We ran PBEsol on CsNa₂ScCl₆ (R3) and found that its bulk modulus B is 16 GPa. When Ru₂Co₃Ag (P4/mmm) is calculated with PBEsol (remark: doubtful), the bulk modulus B is 215 GPa. We ran PET-OMat-S (machine-learned potential) on CaTaIr (P4/nmm) and found that its bulk modulus B is 82 GPa. When B4As3P (P-43m) is calculated with r2SCAN, the bulk modulus B is 149 GPa. When Ga₂Al₂As₃Bi (Cmm2) is calculated with PBEsol, the bulk modulus B is 61 GPa. When AgGaSn₂ (P4/mmm) is calculated with optPBE-vdW, the bulk modulus B is 45 GPa. We ran PBEsol on Ni₅Pd₃Ag₂ (C2) (remark: doubtful: it relaxed to a cell whose proportions differ from the given one's by over 8%) and found that its bulk modulus B is 185 GPa. When SrAl₂S₂Se₂ (Cccm) is calculated with PBEsol, the bulk modulus B is 37 GPa.